According to r²SCAN+rVV10, a free-standing (0001) film of 2 cation layers cut from wurtzite (P63mc) AlN (2×2 cell, with 3 × (F⁻ added on the positive face and H⁺ added on the negative face) per 33 Å² cell) (remark: not checked against measurements) has a surface stress along the 6.20 Å cell edge (tensile positive) of 0.94 N/m, a surface stress perpendicular to the 6.20 Å cell edge (tensile positive) of 0.94 N/m and a magnitude of the surface stress fxy (x along the 6.20 Å cell edge) of 0.00 N/m.